| Formula | Space group | Case | Functional | Remark | Result |
|---|---|---|---|---|---|
| isolated Au atom on free-standing monolayer 1H-MoS2 containing a tilt grain boundary of misorientation angle 21.8° made of 5- and 7-membered rings with S-S homoelemental bonds | - | - | rev-vdW-DF2 on r2SCAN+rVV10 geometries | not checked against measurements; a trap on the path costs more to leave | through-sheet diffusion barrier from where the atom lands 0.63 eV |
| H2O2 adsorbed on 4H-SiC(0001), with one H on each top Si atom | - | coverage 1.02 per nm², reacted: split into OH (with H from the surface, on Si) and OH2 (unbound), 1 O-O and 1 O-H bonds opened and 1 O-H bond formed | HSE06-D3//r2SCAN+rVV10 | not checked against measurements; other products may be lower | reactive chemisorption energy, gas-phase reference (negative = exothermic) -4.93 eV |
| normal-density SiO2 continuous random network generated by bond switching | - | one CO2 molecule, in the ring of 7 Si and 7 O atoms forming one cell's bottleneck, centred 2.5 Å from the nearest atom of the undisturbed network, closest approach 2.49 Å (O to O) | transition-state theory on r2SCAN+rVV10 | not checked against measurements; the glass is a bond-switching model; uncertain by an order of magnitude or more; a real film may be far more permeable | base-10 logarithm of the gas permeability of that cell in mol/(m·s·Pa) at 200 °C in the dilute limit -21.5; base-10 logarithm of the gas permeability of that cell in mol/(m·s·Pa) at 400 °C in the dilute limit -19.8; base-10 logarithm of the gas permeability of that cell in mol/(m·s·Pa) at 900 °C in the dilute limit -17.9 |
| bare anatase-phase TiO2 (101) substrate | - | O atom (bonded to Mo, and to Ti of the surface) of intact adsorbed MoO2Cl2, at a coverage of 0.86/nm² | PBEsol ΔSCF on r2SCAN+rVV10 geometries | its lab check passed, but had no case like this; partly dissociated, with a bond stretched by over 18% | O 1s binding energy (referenced to the vacuum level of the adsorbate-free surface, calibrated to one measured line) 536.35 eV; O 1s binding energy shift relative to the substrate peak 0.68 eV |
| gas-phase reaction Hf(MeCp)2(CH3)2 + SiH3OH → Hf(OSiH3)(MeCp)2(CH3) + CH4 | - | second reactant: a molecular model of a lone silanol, in its smallest model; surface modeled: silica | ωB97M-V//ωB97X-D3(BJ) | not checked against measurements | heat of reaction ΔH at 298 K -194.8 kJ/mol; reaction Gibbs free energy (T = 100 °C, p = 1 bar) -183.7 kJ/mol; reaction Gibbs free energy (T = 200 °C, p = 1 bar) -179.5 kJ/mol; reaction Gibbs free energy (T = 300 °C, p = 1 bar) -175.0 kJ/mol; reaction Gibbs free energy (T = 400 °C, p = 1 bar) -170.1 kJ/mol |
| bare Cu(111) | - | reaction Si(nPr)Cl3 → Si(nPr)Cl2* + Cl* (Si(nPr)Cl3 = trichloro(propyl)silane), 0.88 nm² cell | rev-vdW-DF2//r2SCAN+rVV10 | r2SCAN+rVV10 missed its lab check on barriers | activation barrier from the adsorbed state 0.90 eV; energy of the transition state with respect to the separated reactants 0.33 eV |
| monoclinic IGZO | P2/m, no. 10 | Li-on-Zn substitution (Li_Zn), cation-ordered supercell, global-minimum configuration found per charge state | HSE06 | not checked against measurements | lowest eigenvalue of the elastic dipole tensor in charge state -1, with the Fermi level at the VBM (positive for lattice expansion) -6.2 eV; middle eigenvalue of the elastic dipole tensor, charge state -1, EF at the valence band maximum (positive for lattice expansion) -1.8 eV; elastic dipole tensor, max. principal value (q = -1, EF at VBM, > 0 for expansion) -0.6 eV |
| Si(100)-(2×1):Cl with Cl–Si–Si–Cl dimers | - | surface Si atom (bonded to Cl and 2 Si, and to O of the adsorbate; 1.9 Å below the adsorbate-free surface's top heavy atom) beside reacted acetone (inserted into a surface Si-Si bond), at a coverage of 0.85/nm² | r2SCAN on r2SCAN+rVV10 geometries | other products may be lower | ground-state Bader charge of Si 1.43 e; Bader charge of Si with the core hole (hole charge included) 0.65 e |
| borophosphosilicate glass with three B and two P to 14 Si (modelled as Si28B6P4O75) | - | one Ar atom, at one cell's bottleneck, in a ring of 5 Si, 3 B, 2 P and 10 O atoms, centred 1.95 Å from the nearest atom of the undisturbed glass, closest contact Ar to B 2.56 Å | r2SCAN+rVV10 | the glass is a bond-switching model | jump length across the barrier 4.4 Å; max net atomic shift over the hop (glass atoms only) 0.9 Å; diffusion barrier of that individual hop from its less stable site, with coarser settings 0.53 eV; hopping barrier for that one jump from its deeper minimum, using coarser settings 0.94 eV |
| CoSi2(111) without adsorbates, its outer trilayer consisting of one Co plane between two Si planes | - | Cl atom (in ClHSi; bonded to Si) of reacted SiH2Cl2 (split into ClH2Si (on Co and Si) and Cl (on Co and Si)), at a coverage of 0.91/nm² | r2SCAN on r2SCAN+rVV10 geometries | other products may be lower | ground-state Bader charge of Cl -0.74 e; Bader charge of Cl with the core hole (hole charge included) -0.05 e; adsorbate's uptake of Bader electrons in response to core ionisation (overstates the charge transfer) 0.64 |
| gadolinium-doped ZrO2 in the polar Pca2_1 phase, Gd on 6.25% of cation sites with compensating V_O on 1.56% of O sites | - | (111) film, εxx = εyy = -2%, single SQS cell (Zr30Gd2O63), lowest unconstrained switching pathway found, 32 f.u. switched | r2SCAN | not checked against measurements; the polar phase is strongly distorted | polarisation switching barrier 16.8 meV per formula unit |
| clean GaN(10-10), with one Sc atom in the nearest like top site that isn't bonded to the site | - | reaction NH3(g) → NH2* + H* (dissociative adsorption; NH2 goes to the Ga atom and H to the N atom) at two bonded surface atoms (bare Ga and bare N), 1.32 nm² cell | r2SCAN+rVV10 | - | difference in zero-point energy between the transition state and the separated reactants -0.03 eV; zero-point vibrational energy (ZPVE) correction to the reaction energy of the product relative to the separated reactants 0.11 eV |